First-principles data

According to DFT (r2SCAN), F-doped Au Σ5 (210)[001] symmetric tilt grain boundary (fcc) (one solute atom per 0.76 nm²) (remark: not checked against measurements) has a free-surface segregation energy from a substitutional site in bulk Au (negative if bound) (solute left where the cleavage finds it) of -0.78 eV.